First-principles data

CsLuZnTe3 in Cmcm
functional: HSE
computed band gap: 2.13 eV

U8P3S4 in R-3m
functional: r²SCAN
computed band gap: 0.00 eV

Ti2TaO6Br in Cmcm
functional: HSE
computed band gap: 2.05 eV

BaSrPtH6 in Aea2, start: r²SCAN
functional: GW (G0W0 from r²SCAN)
computed band gap: 2.59 eV

RbLiWO4 in Cc
functional: r²SCAN
computed band gap: 5.39 eV

Zr3Te2S2Cl4 in P2/m
functional: HSEsol
computed band gap: 1.06 eV

Cs2HfO3 in Cmcm
functional: HSE
computed band gap: 5.54 eV

Y2ZnSb4 in I-4m2
functional: r²SCAN
computed band gap: 0.00 eV

LiRuF4 in I41md
functional: r²SCAN
computed band gap: 0.81 eV

CaTiF5 in C2/c
functional: HSE
computed band gap: 3.33 eV

niobium(V) iodide (NbI5) in C2/m
functional: optB86b-vdW
computed band gap: 0.56 eV
expt.: NbI5 (phase not stated): band gap 1.0 eV

MgTi(BO3)2 in R-3
functional: GGA-PBE
computed band gap: 2.88 eV

Pb2LuNbO6 in R3
functional: HSE
computed band gap: 4.05 eV

dicesium cerium hexachloride (Cs2CeCl6) in Fm-3m
functional: r²SCAN+rVV10
computed band gap: 1.97 eV

RaZrF6 in R-3
functional: r²SCAN+rVV10
computed band gap: 7.47 eV

TiGeO4 in Cmmm
functional: HSE
computed band gap: 2.90 eV